Calculated properties

Crystal, Space group, Method, Result
Mn4YLa3Si4, P4mm, DFT (r2SCAN), heat of formation -0.62 eV per atom
Pd4MgTe, Amm2, DFT (r2SCAN), plasma frequency 4.91 eV; Fermi-surface rms average of v_F 6.35 ×10⁵ m/s; λ × ρ_0 13.6 ×10⁻¹⁶ Ω m²; minimum plasma energy ħω_p 4.11 eV; maximum plasma frequency 5.75 eV; electrical resistivity times electron mean free path (ρ·λ) for transport along the best axis 10.0 ×10⁻¹⁶ Ω m²
Cr2AlC, R-3m, DFT (r2SCAN), partial DOS of Cr 3d states at E_F per eV and Cr atom 0.54; partial DOS of Al 3p states at E_F per eV and Al atom 0.099; partial DOS of C 2p states at E_F per eV and C atom 0.087
NiCu4Au2, I4/mmm, DFT (r2SCAN), electronic density of states N(E_F) with SO coupling 0.39 per eV per atom
Zr8Mg, I4/mmm, DFT (r2SCAN), product of resistivity and electron mean free path along the least favourable axis 23.1 ×10⁻¹⁶ Ω m²
GaRu3Y2, P63/mmc, DFT (r2SCAN), principal component of the electric field gradient at the yttrium site -0.95 ×10²¹ V/m²; EFG asymmetry parameter η at the Y site 0.00; principal component of the electric field gradient at the ruthenium site -6.00 ×10²¹ V/m²; EFG asymmetry parameter η at the Ru site 0.70; magnitude of C_Q(Ru) 66.7 MHz; position of the highest-frequency peak in the ruthenium NQR spectrum 18.5 MHz
BiGa4In, P6/mmm, DFT (r2SCAN), magnitude of C_Q(Ga) 38.9 MHz; position of the highest-frequency peak in the gallium NQR spectrum 19.4 MHz; principal component of the electric field gradient at the bismuth site 4.54 ×10²¹ V/m²; EFG asymmetry parameter η at the Bi site 0.00; magnitude of C_Q(Bi) 46.3 MHz; position of the highest-frequency peak in the bismuth NQR spectrum 7.72 MHz
Ir6FeTi5, Immm, DFT (r2SCAN), bandgap calculated with spin–orbit coupling (SOC) 0.00 eV
La3InGe2, Immm, DFT (r2SCAN), d_NN(La–Ge) 3.06 angstrom; d_NN(La–In) 3.26 angstrom
Al5RhMg, P4/mmm, DFT (r2SCAN), principal component of the electric field gradient at the magnesium site 0.21 ×10²¹ V/m²; EFG asymmetry parameter η at the Mg site 0.00; magnitude of C_Q(Mg) 1.01 MHz; position of the highest-frequency peak in the magnesium NQR spectrum 0.302 MHz; principal component of the electric field gradient at the rhodium site 2.95 ×10²¹ V/m²; EFG asymmetry parameter η at the Rh site 0.00
Cu3ZrSc2, Cmmm, DFT (r2SCAN), partial DOS of Sc 3d states at E_F per eV and Sc atom 0.81; partial DOS of Zr 4d states at E_F per eV and Zr atom 1.41; partial DOS of Cu 3d states at E_F per eV and Cu atom 0.14
YSc2Ir, Cmcm, DFT (r2SCAN), principal component of the electric field gradient at the yttrium site 6.29 ×10²¹ V/m²; EFG asymmetry parameter η at the Y site 0.16; principal component of the electric field gradient at the scandium site 0.59 ×10²¹ V/m²; EFG asymmetry parameter η at the Sc site 0.58; magnitude of C_Q(Sc) 3.13 MHz; position of the highest-frequency peak in the scandium NQR spectrum 0.646 MHz
RhNiMgSc, P4mm, DFT (r2SCAN), DOS at the Fermi level 0.30 per eV per atom
Ru2FeRbO8, C2/m, r²SCAN+U, magnetic moment 0.00 μ_B/atom
MnCs2Br4Cl2, I4/mmm, r²SCAN+U+rVV10, V/N 31.4 Å3/atom
Hf4Ti2In3, C2/m, DFT (r2SCAN), heat of formation -0.19 eV per atom
Ga5RuMg, P4/mmm, DFT (r2SCAN), L* 83; CIE 1976 a* coordinate -4; CIE 1976 b* coordinate 10; colour coordinate C* (CIELAB) 11
Ca4CoO6, R-3c, r²SCAN+U, electron eff. mass (ab plane) 6.8 m0; conduction-band effective mass along c 8.8 m0
Pd5TaP, P4/mmm, DFT (r2SCAN), avg. Bader charge (Ta) 1.61 e; avg. Bader charge (Pd) -0.30 e; avg. Bader charge (P) -0.11 e
KYP2O7, P21/c, r²SCAN shifted to the HSE06 gap, refractive index for 589 nm light polarised at an angle of 7° to the a-axis 1.56; refractive index along the b axis at 589 nm 1.57; refractive index at 589 nm approximately along c* 1.57
C12H9N3O2S, P-1, r²SCAN+rVV10, formation energy relative to the convex hull 283 meV/atom; crystal binding energy relative to isolated atoms 5.14 eV per atom; D_calc 1.58 g/cm3
Cu4Ni2La, I4/mmm, DFT (r2SCAN), interband ε_2 at 3 eV 15; interband ε_2 at 5 eV 7.1
Al2NiBr8, C2/c, r²SCAN+U+rVV10, heat of formation -1.08 eV per atom
WNi9Zn2, P4/mmm, DFT (r2SCAN), W 5d PDOS per atom integrated over occupied states 5.1; centre of gravity of the occupied W 5d states with respect to the Fermi energy -4.00 eV; Ni 3d PDOS per atom integrated over occupied states 8.9; centre of gravity of the occupied Ni 3d states with respect to the Fermi energy -2.10 eV; Zn 3d PDOS per atom integrated over occupied states 10; centre of gravity of the occupied Zn 3d states with respect to the Fermi energy -7.27 eV